We ran r²SCAN+rVV10 on strontium-doped Hf0.5Zr0.5O2, antipolar orthorhombic phase (Pbca), 3.12% of cation sites doped, 1.56% of oxygen sites vacant as compensation (-1% biaxial strain relative to the polar phase's (001) plane, lowest-energy orientation for this phase, one Zr16Hf15SrO63 SQS cell) (remark: not checked against measurements) and found that its shortest edge length of the pseudo-cubic unit cell is 4.996 Å, its pseudocubic lattice parameter bpc, with apc ≤ bpc ≤ cpc is 5.117 Å and its largest pseudocubic lattice parameter is 5.209 Å.